ordered Hf0.5Ti0.5Ge (Pmma) by WC -> D(E) averaged from about 0.4 eV below to about 0.4 eV above E_F 0.533 states/eV per atom
HfNbCN (P3m1) by r²SCAN -> D(E) averaged from about 0.4 eV below to about 0.4 eV above E_F 0.171 states/eV per atom
IrCu3 (R-3m) by LDA -> D(E) averaged from about 0.4 eV below to about 0.4 eV above E_F 0.603 states/eV per atom
MnCoPt2Pd2Ni2 (Pmmm), 2 + 2 superlattice by GGA-PBE -> D(E) averaged from about 0.4 eV below to about 0.4 eV above E_F 1.109 states/eV per atom, degree of spin polarisation around E_F -34.97 %, largest local magnetic moment (spin contribution) 3.559 Bohr magnetons
Mo6AlIr (Pm-3), (1+1) SL by r²SCAN (remark: doubtful) -> D(E) averaged from about 0.4 eV below to about 0.4 eV above E_F 0.797 states/eV per atom
BaCaZrNbO6 (Amm2), (2+2) SL by GGA-PBEsol -> D(E) averaged from about 0.4 eV below to about 0.4 eV above E_F 0.138 states/eV per atom
CoPt2Ni2 (R3m) by GGA-PBE -> D(E) averaged from about 0.4 eV below to about 0.4 eV above E_F 1.244 states/eV per atom, degree of spin polarisation around E_F -60.38 %, largest local magnetic moment (spin contribution) 1.918 Bohr magnetons
RuSi2 (Fm-3m) by r²SCAN -> D(E) averaged from about 0.4 eV below to about 0.4 eV above E_F 0.600 states/eV per atom
Ag2InSn (P2/m), (1+1) SL by GGA-PBEsol -> D(E) averaged from about 0.4 eV below to about 0.4 eV above E_F 0.338 states/eV per atom
CaIn2 (Fd-3m) by r²SCAN -> D(E) averaged from about 0.4 eV below to about 0.4 eV above E_F 0.448 states/eV per atom
Nb2PSbS2 (Cm) by GGA-PBEsol (remark: doubtful: the average over energy may be far from the value at the Fermi level itself, and can even change the other way) -> D(E) averaged from about 0.4 eV below to about 0.4 eV above E_F 0.414 states/eV per atom
ZrIn (Pnma) by GGA-PBEsol -> D(E) averaged from about 0.4 eV below to about 0.4 eV above E_F 0.733 states/eV per atom
Ir4Pd3Au3 (Pmmm), (1+1) SL by LDA -> D(E) averaged from about 0.4 eV below to about 0.4 eV above E_F 1.282 states/eV per atom
Ru4Zn2SnGe (P4/mmm), (3+3) SL by r²SCAN -> D(E) averaged from about 0.4 eV below to about 0.4 eV above E_F 0.902 states/eV per atom
WMo3 (P4/mmm) by LDA -> D(E) averaged from about 0.4 eV below to about 0.4 eV above E_F 0.606 states/eV per atom
cubic perovskite BaPbO3 by GGA-PBEsol (remark: doubtful) -> D(E) averaged from about 0.4 eV below to about 0.4 eV above E_F 0.139 states/eV per atom
HfZrSeTe3 (P3m1), 1 + 1 superlattice by PBE+D3(BJ) -> D(E) averaged from about 0.4 eV below to about 0.4 eV above E_F 0.298 states/eV per atom
HfTaN2 (P-6m2) by GGA-PBE -> D(E) averaged from about 0.4 eV below to about 0.4 eV above E_F 0.339 states/eV per atom
HfN (P63/mmc) by LDA -> D(E) averaged from about 0.4 eV below to about 0.4 eV above E_F 0.270 states/eV per atom
Li2Al3Ag3 (Pmmm), 1 + 1 superlattice by GGA-PBEsol -> D(E) averaged from about 0.4 eV below to about 0.4 eV above E_F 0.234 states/eV per atom
Ni4SiGe3 (Pm) by WC -> D(E) averaged from about 0.4 eV below to about 0.4 eV above E_F 0.314 states/eV per atom
PtAu4 (R-3m) by GGA-PBEsol -> D(E) averaged from about 0.4 eV below to about 0.4 eV above E_F 0.368 states/eV per atom
CaCoO2 (P4/mmm) by BLYP -> D(E) averaged from about 0.4 eV below to about 0.4 eV above E_F 0.715 states/eV per atom, degree of spin polarisation around E_F -75.25 %, largest local magnetic moment (spin contribution) 1.793 Bohr magnetons
TaNbN2 (P-3m1) by GGA-PBEsol -> D(E) averaged from about 0.4 eV below to about 0.4 eV above E_F 0.189 states/eV per atom
ZnTiCSe (Pmm2) by GGA-PBE -> D(E) averaged from about 0.4 eV below to about 0.4 eV above E_F 0.179 states/eV per atom
YTaSi2 (Pmc2_1) by GGA-PBEsol -> D(E) averaged from about 0.4 eV below to about 0.4 eV above E_F 0.327 states/eV per atom
TiVCo4Sn2 (P4/mmm), (1+1) SL by LDA (remark: doubtful) -> D(E) averaged from about 0.4 eV below to about 0.4 eV above E_F 0.928 states/eV per atom, degree of spin polarisation around E_F 10.50 %
Pd2GeSi (Pmc21) by PW91 -> D(E) averaged from about 0.4 eV below to about 0.4 eV above E_F 0.280 states/eV per atom
NbW2CrAs2 (P4mm) by r²SCAN -> D(E) averaged from about 0.4 eV below to about 0.4 eV above E_F 0.513 states/eV per atom
AlAs (P6_3mc) by LDA -> D(E) averaged from about 0.4 eV below to about 0.4 eV above E_F 0.446 states/eV per atom
Pd (Fm-3m) by vdW-DF-cx (remark: doubtful) -> D(E) averaged from about 0.4 eV below to about 0.4 eV above E_F 1.632 states/eV per atom
FeNiB2 (P21/m), 2 + 2 superlattice by GGA-PBE (remark: doubtful: the average over energy may be far from the value at the Fermi level itself, and can even change the other way) -> D(E) averaged from about 0.4 eV below to about 0.4 eV above E_F 0.481 states/eV per atom